DFT results

a cubic CaSe (100)/cubic CdTe (100) junction was studied in r2SCAN+rVV10, where its work of separation equals 0.393 J/m², its shortest distance across equals 2.74 Å and its interface dipole equals -0.950 eV.